Calculated properties

rutile VO2, collinear AFM, moments changing sign from one (110) plane to the next; DFT-PBE; net magnetic moment μ 0.00 μ_B/atom